Simulation summary

crystal	symmetry	system	theory	remark	defect formation enthalpy ΔHf [eV]
RuAl12	Im-3	neutral antisite Ru on the Al sublattice (Ru(Al)), Al-rich limit, 26-atom supercell	PBEsol	-	1.50
WMo3Se7Te	Pm	neutral Mo-site vacancy (V(Mo)) (next to 4 Se and 2 Te), 24-atom supercell, referenced to the pure elements	MACE-MPA-0 (machine-learned potential)	doubtful: it includes the strain energy of another functional's geometry	3.20
Sc2CoGa	P4/mmm	neutral Ga vacancy, 32-atom cell, from the pure elements	MACE-MPA-0 (machine-learned potential)	-	1.67
K2HgSnSe4	I-42m	neutral Hg-site vacancy (V(Hg)), 32-atom supercell, referenced to the pure elements	LDA	doubtful: it includes the strain energy of another functional's geometry	2.88
Ca2BN	C2/m	neutral Ca-site vacancy (V(Ca)) (3-fold site), 24-atom supercell, referenced to the pure elements	PET-OMAD-S (machine-learned potential)	-	2.22
KHg2AlS4	I222	neutral native K interstitial (K(i)), 32-atom supercell, referenced to the pure elements	r2SCAN+rVV10	-	-0.62
Mg3MoO6	R-3	neutral interstitial H atom (H(i)), 40-atom supercell, referenced to the pure elements	HSE06	-	0.00
Sr5InGe2	Fmmm	neutral In-site vacancy (V(In)), 32-atom supercell, referenced to the pure elements	PET-MAD-S 1.6 (machine-learned potential)	-	1.57